Computed values

## SrB2S4 in R-3
r2SCAN with spin–orbit coupling results
r2SCAN band gap with spin-orbit coupling: 3.32 eV

## RbTl4Br5 in Immm
r2SCAN with spin–orbit coupling results
r2SCAN band gap with spin-orbit coupling: 2.52 eV

## CsLaIn2Br6 in R3
r2SCAN with spin–orbit coupling results
r2SCAN band gap with spin-orbit coupling: 3.02 eV

## TlSrRhF6 in Imma
r2SCAN with spin–orbit coupling results
r2SCAN band gap with spin-orbit coupling: 1.38 eV

## ThV2O6(SeO3) in Pbcm
r2SCAN with spin–orbit coupling results
r2SCAN band gap with spin-orbit coupling: 2.55 eV

## C6H18N2O6P2 in P2_1/c
r2SCAN with spin–orbit coupling results
r2SCAN band gap with spin-orbit coupling: 6.34 eV

## RbYCdCl6 in P-31c
r2SCAN with spin–orbit coupling results
r2SCAN band gap with spin-orbit coupling: 4.91 eV

## Na2PdSeS in Cmc2_1
r2SCAN with spin–orbit coupling results
r2SCAN band gap with spin-orbit coupling: 1.00 eV

## K2Yb2BiAs in P4mm
r2SCAN with spin–orbit coupling results
r2SCAN band gap with spin-orbit coupling: 0.00 eV

## C5H2Cl2N4 in P2_12_12_1
r2SCAN with spin–orbit coupling results
r2SCAN band gap with spin-orbit coupling: 3.52 eV

## LaTiO3Br in C2/m
r2SCAN with spin–orbit coupling results
r2SCAN band gap with spin-orbit coupling: 3.43 eV

## AgTi2(AsO4)3 in R-3c
r2SCAN with spin–orbit coupling results
r2SCAN band gap with spin-orbit coupling: 2.06 eV